Calculated properties

According to PET-MAD, in a cluster expansion on structures that the potential relaxed and DFT didn't, BiSn₅Se₆ in No. 38 (pair: Bi Sn) has an anti-site defect concentration at T = 1000 K (MLIP-trained CE) of 83.3 % and a cluster-expansion ordering energy based on a machine-learned interatomic potential of 1 meV per atom.